Calculated properties

TASK run on Zn on Al's site near the interface of amorphous Al2O3 on amorphous InGa3Zn2O8, 1.3 Å into the amorphous Al2O3 from interface 2, at a site bonded to 4 O (remark: one site in one model; one charge is only metastable; the glass itself may hold the carrier; a charge may be bound only by the small cell; the same calculation in HSE06 missed its lab check) finished: (0/-1) charge transition level above the VBM of amorphous InGa3Zn2O8 = 0.19 eV
HISS run on an O vacancy with added NH near the interface of amorphous HfO2 on amorphous InGa3Zn2O8, 0.2 Å into the amorphous HfO2 from interface 1 (remark: one site in one model; the passivant doesn't stay bonded at the defect; includes a wider rearrangement of the stack; the same calculation in HSE06 missed its lab check) finished: (+6/+5) charge transition level above the VBM of amorphous InGa3Zn2O8 = 2.06 eV, (+5/+4) charge transition level above the VBM of amorphous InGa3Zn2O8 = 2.27 eV